Computed values

At the r²SCAN+rVV10 level, Er2MgSe4 (Fd-3m) shows a ρ of 5.91 g/cm3 and a decomposition energy (negative if stable) of 2 meV atom⁻¹. According to r2SCAN, LaSbS3 (P21/c) has a ρ of 4.35 g/cm3, a decomposition energy (negative if stable) of 28 meV atom⁻¹ and an atomization energy per atom of 4.45 eV atom⁻¹. According to r2SCAN, Sn2Pt3Mg2 (R3m, #160) has a ρ of 11.19 g/cm3, a decomposition energy (negative if stable) of 42 meV atom⁻¹, an atomization energy per atom of 4.56 eV atom⁻¹ and a DOS at the Fermi level of 0.38 per eV per atom. At the r2SCAN level, SrBrCl (F-43m, #216) shows a ρ of 3.60 g/cm3, a decomposition energy (negative if stable) of 44 meV atom⁻¹ and an atomization energy per atom of 4.09 eV atom⁻¹. At the r²SCAN+rVV10 level, OsTh2I (R-3m, #166) shows a ρ of 10.41 g/cm3, a decomposition energy (negative if stable) of -22 meV atom⁻¹, an atomization energy per atom of 6.47 eV atom⁻¹ and a DOS at the Fermi level of 0.61 per eV per atom. According to r²SCANh, Ga15PN16 (Im-3m, #229) has a ρ of 7.22 g/cm3 and a decomposition energy (negative if stable) of 565 meV atom⁻¹. At the r2SCAN level, In3AsTe2 (Immm, #71) shows a ρ of 6.78 g/cm3, an atomization energy per atom of 2.76 eV atom⁻¹ and a DOS at the Fermi level of 0.28 per eV per atom. According to PBEsol, V3Sb4 (C2/m, #12) has a ρ of 7.68 g/cm3, a decomposition energy (negative if stable) of 45 meV atom⁻¹ and a DOS at the Fermi level of 0.47 per eV per atom. At the LDA level, HfTi5N5 (C2/m) shows a ρ of 7.13 g/cm3, a decomposition energy (negative if stable) of 46 meV atom⁻¹ and a DOS at the Fermi level of 0.50 per eV per atom. At the r²SCAN+rVV10 level, titanium(IV) carbonate (Pa-3, #205) shows a ρ of 2.67 g/cm3, a decomposition energy (negative if stable) of 38 meV atom⁻¹ and an atomization energy per atom of 6.17 eV atom⁻¹. At the r2SCAN level, β-Y2Si2O7 (C2/m) shows a ρ of 4.00 g/cm3, a decomposition energy (negative if stable) of -23 meV atom⁻¹ and an atomization energy per atom of 6.89 eV atom⁻¹. Measurements on it find a density of 4.05 g/cm³ (keiviite, monoclinic, thortveitite group). According to r2SCAN, In5As3Se3 (Cm, #8) has a ρ of 5.30 g/cm3, a decomposition energy (negative if stable) of 14 meV atom⁻¹ and an atomization energy per atom of 3.07 eV atom⁻¹. According to r²SCAN+rVV10, SnGa7Ba2 (P4mm, #99) has a ρ of 6.29 g/cm3, a decomposition energy (negative if stable) of 11 meV atom⁻¹, an atomization energy per atom of 3.42 eV atom⁻¹ and a DOS at the Fermi level of 0.26 per eV per atom. According to r²SCAN+rVV10, Tl2SiSe3 (P-1, #2) has a ρ of 6.51 g/cm3, a decomposition energy (negative if stable) of -7 meV atom⁻¹ and an atomization energy per atom of 3.48 eV atom⁻¹. When it is measured, the density is 6.49 g/cm³ (triclinic, X-ray density). According to r²SCANh, In31AlN32 (Pm-3m) has a ρ of 8.48 g/cm3 and a decomposition energy (negative if stable) of 192 meV atom⁻¹. At the r2SCAN level, AgGa24B7N32 (P1) shows a ρ of 5.76 g/cm3, a decomposition energy (negative if stable) of 266 meV atom⁻¹ and an atomization energy per atom of 4.71 eV atom⁻¹.